DFT results

With r2SCAN+D3(BJ), we obtain for NbS4W [No. 8] a DOS near E_F (about ±0.2 eV) of 0.408 states/eV per atom.
With DFT (PBEsol), we obtain for a (110) thin film of MgPd2Zr (about 9 Å thick, with Ga for the outermost Mg) a ⟨d_NN⟩ of 2.688 angstrom, a vertical height h between the lowest and highest atoms of 6.728 angstrom and a nearest-neighbour separation between a substitutional atom and the host film of 2.715 angstrom.
Calculations on NiO3Si [No. 15] with DFT (PBEsol) (remark: without LO-TO splitting) yield a highest Γ-point phonon frequency of 1014 cm⁻¹.
Calculations on Br2HfI2 [No. 2] with PBE0 yield a calculated largest E_g near the Fermi energy of 3.998 eV and a calculated E_LUMO − E_HOMO of 3.998 eV.
Calculations on the (010) face of CdMgTe3Zn [No. 44] (11.2 Å film) with mTASK yield a CBM depth below vacuum of 2.5 eV.
With r2SCAN meta-GGA, we obtain for the (100) surface of YVO3 [Pnma] (8.4 Å film) a CBM depth below vacuum of 3.1 eV.
Calculations on N substituting for O (next to 1 P) in H2MnPO5 [C2/c] (1 in 20) with HSE06 hybrid DFT (remark: not the ground state) yield a calculated largest E_g near the Fermi energy of 2.549 eV, a calculated E_LUMO − E_HOMO of 2.549 eV, a net magnetic moment of the simulation cell (spin only) of 15 μB and a maximum local spin moment of 3.483 μB.
Calculations on the (001) face of BaCaSn [No. 62] (19.1 Å film) with HSE03 yield a calculated bandgap energy of 0.6 eV.